Computed values

Q: What does PBEsol give for the point defect Al_Zn in Zr2CoZn [P4/mmm] (on 1 of 8 sublattice sites)?
A: The energy of substitution is -0.2 eV.

Q: What does r2SCAN+D4 give for Cl substituting for Te in Zn4Se3Te [Pmm2] (1 in 4)?
A: The energy of substitution is 0.4 eV.

Task: estimate the r2SCAN result for the point defect Ga_Cd in CdBi2 [I4_122] (on 1 of 8 sublattice sites).
Answer: energy of substitution 0.2 eV

Task: estimate the SevenNet-0 (machine-learned potential) result for the point defect Cd_Bi in Y3Sc3RuBi2 [P31m] (on 1 of 6 sublattice sites).
Answer: energy of substitution 1.1 eV

Task: estimate the rev-vdW-DF2 result for the point defect Si_Bi in tetradymite-type Bi2Te2Se [R-3m] (on 1 of 14 sublattice sites) (remark: doubtful: it includes the strain energy of another functional's geometry).
Answer: energy of substitution 1.3 eV

Task: estimate the PET-OMat-S (machine-learned potential) result for the point defect Br_Te (site 2 of 3) in ordered Mg0.4Cd0.6Se0.4Te0.6 [Cm] (on 1 of 9 sublattice sites).
Answer: energy of substitution -0.2 eV

Q: What does r2SCAN give for the point defect Bi_Nb in a sheet of NbS2 (on 1 of 12 sublattice sites) (remark: doubtful: it includes the strain energy of another functional's geometry)?
A: The energy of substitution is 3.4 eV.

Task: estimate the PET-OMAD-S (machine-learned potential) result for the point defect Sb_Ge in Cu9Al2Ge [P4/mmm] (on 1 of 4 sublattice sites).
Answer: energy of substitution 0.5 eV

Q: What does TM give for Ba substituting for Sr in SrMg5 [P6/mmm] (1 in 12) (remark: doubtful: it includes the strain energy of another functional's geometry)?
A: The energy of substitution is -0.1 eV.

Task: estimate the HSE06 result for Co substituting for Fe in Fe2TlS2 [I4/mmm] (1 in 10).
Answer: energy of substitution -0.6 eV

Task: estimate the GAM result for S substituting for Se (6-fold site) in Sb2Se2Te [R3m] (1 in 14) (remark: doubtful: it includes the strain energy of another functional's geometry).
Answer: energy of substitution 0.1 eV

Q: What does r2SCAN give for the point defect Se_S in Co2AgS4 [I4_1/amd] (on 1 of 16 sublattice sites)?
A: The energy of substitution is 0.3 eV.

Q: What does SevenNet-l3i5 (machine-learned potential) give for the point defect Ni_Ag in Ti3AgCu4 [Pmm2] (on 1 of 4 sublattice sites)?
A: The energy of substitution is -0.8 eV.

Q: What does PBEsol give for the point defect Pb_Si in MgCu2SiS4 [Pmn2_1] (on 1 of 4 sublattice sites)?
A: The energy of substitution is 2.2 eV.

Q: What does r2SCAN give for the point defect Li_Au (next to 2 Au and 10 Ni) in Ni13Au3 [Amm2] (on 1 of 6 sublattice sites) (remark: doubtful: it includes the strain energy of another functional's geometry)?
A: The energy of substitution is -0.8 eV.

Q: What does MS0 give for the point defect Hg_Zn (next to 4 Ir and 6 Zn) in LaIr4Zn8 [C2/m] (on 1 of 16 sublattice sites) (remark: doubtful: it includes the strain energy of another functional's geometry)?
A: The energy of substitution is 0.9 eV.

Task: estimate the PBEsol+D3(BJ) result for the point defect Hg_Al (site 4 of 6) in Al6P3AsSb2 [P3m1] (on 1 of 18 sublattice sites) (remark: doubtful: it includes the strain energy of another functional's geometry).
Answer: energy of substitution 0.9 eV

Q: What does PET-OMat-S+D3(BJ) (machine-learned potential) give for the point defect Ni_Ge in chalcopyrite MgGeP2 (on 1 of 8 sublattice sites)?
A: The energy of substitution is 1.7 eV.

Task: estimate the PBEsol result for the point defect Pb_Al (next to 6 Al, 3 Hf and 3 Nb) in Hf3NbAl2C2 [P3m1] (on 1 of 8 sublattice sites).
Answer: energy of substitution 0.2 eV

Q: What does r2SCAN+SOC give for the point defect In_Hf in Hf3Zn3N [Fd-3m] (on 1 of 12 sublattice sites) (remark: doubtful: it includes the strain energy of another functional's geometry)?
A: The energy of substitution is 2.3 eV.

Task: estimate the vdW-DF3-opt2 result for the point defect Sr_La (3-fold site) in La7Pt2Te2 [Imm2] (on 1 of 21 sublattice sites) (remark: doubtful: it includes the strain energy of another functional's geometry).
Answer: energy of substitution 0.2 eV

Q: What does PBEsol give for the point defect Ge_As (site 5 of 8) in ordered In0.125Ga0.375Al0.5As [Cm] (on 1 of 24 sublattice sites) (remark: doubtful)?
A: The energy of substitution is 1.6 eV.

Task: estimate the r2SCAN+SOC result for the point defect Pb_In in Au5In [P4/mmm] (on 1 of 4 sublattice sites) (remark: doubtful: it includes the strain energy of another functional's geometry).
Answer: energy of substitution 0.9 eV

Task: estimate the PET-OMat-S (machine-learned potential) result for Al substituting for In in Ti3InN [Pm-3m] (1 in 8).
Answer: energy of substitution -0.5 eV